Computed values

When InGaSSe (R3m) is calculated with PBE+D3(BJ), the cell parameter a is 3.819 Å, the c-axis lattice parameter is 23.95 Å, the crystal density is 4.867 g/cm3, the mean distance to the closest neighbouring atom is 2.507 Å and the average spacing between adjacent layers is 7.984 Å.